{"formula": "perovskite (CaTiO3)_8 containing 2 substitutional Hf at Ti positions", "case": "disorder modeled by one quasirandom supercell at zero stress", "xc": "r2SCAN+rVV10", "remark": "not checked against measurements", "formation energy relative to 0.75 perovskite CaTiO3 + 0.25 perovskite CaHfO3 [meV per formula unit]": 57.2}